First-principles data

formula & system & theory & remark & ⟨d(N–Ti)⟩ for bonds to the surface [Å] & mean net Bader charge of the largest adsorbed fragment per molecule [e] & Δμ$_z$ of the cell relative to the uninhibited surface, with z along the outward normal and positive meaning positive end outward [e Å] \\
\hline
clean TiN(100) surface & inhibitor layer of hexamethyldisilazane (bound by SiMe3(NHSiMe3) → Si2C6H18N* + ½ H2), 1.78 nm² cell, 0.6 molecules per nm² & r2SCAN+rVV10 & its electronic state is in doubt & 2.09 & -0.74 & -0.15 \\